Simulation summary

the reaction Ru(Me-amd)2(CO)* → Ru(Me-amd)(CO)* + Me-amd* on Al-terminated RuAl(100), Me-amd: N,N'-dimethylacetamidinate by harmonic transition-state theory on rev-vdW-DF2 (remark: this method missed its lab check on barriers; the barrier may be too low, as DFT didn't follow the whole path) => log₁₀ of the forward rate constant k_f (s⁻¹) at 200 °C 9.6, log₁₀ of the forward rate constant k_f (s⁻¹) at 300 °C 10.3, log₁₀ of the forward rate constant k_f (s⁻¹) at 400 °C 10.8, log10 of the site-normalized backward rate constant in s⁻¹ at unit coverages, 300 °C 2.6
a-Al₂O₃ (7.2 OH/nm²), MoCl5 adsorbed on a full inhibitor layer of trichloro(propyl)silane (bound by Si(nPr)Cl3 + H* → SiC3H7Cl2* + HCl; 2.7 per nm²), less one molecule per cell,, in-plane cell area 1.11 nm², pressure of the gas 10 Pa by transition-state theory on HSE06-D3(BJ)//r2SCAN+rVV10 (remark: not checked against measurements; one patch of a glass that a learned potential made; the slab has a lower form; with estimated vibrations) => log10 θ_eq of the intact molecule at 400 °C, neglecting reactions -2.8